First-principles data

We ran Hartree-Fock on rhombohedral NiGeO3 (space group R32) (R32 order with 75% unlike pairs) (remark: doubtful: it includes the strain energy of another functional's geometry) and found that its energy per atom referenced to the R-3-ordered phase with 25% unlike pairs is 71.33 meV atom⁻¹.
We ran HSE06 on rhombohedral MgGeO3 (magnesium metagermanate) (space group R3) (R3 order with 62% unlike pairs) and found that its energy per atom referenced to the R-3-ordered phase with 25% unlike pairs is 119.3 meV atom⁻¹.
When NiTiO3 (space group R-3) (R-3 order with 62% unlike pairs) is calculated with rigid-ion Morse (force field) (remark: not the ground state), the energy per atom referenced to the R-3-ordered phase with 25% unlike pairs is 97.58 meV atom⁻¹.
We ran MS-PBEl on rhombohedral ZnTiO3 (zinc metatitanate) (space group R32) (remark: doubtful: it includes the strain energy of another functional's geometry) and found that its energy per atom referenced to the R-3-ordered phase with 25% unlike pairs is 42.78 meV atom⁻¹.